DFT results

1. AlN, (110) slab, about 11 Å thick, with Ga for the outermost Al: PW91 electron affinity 3.57 eV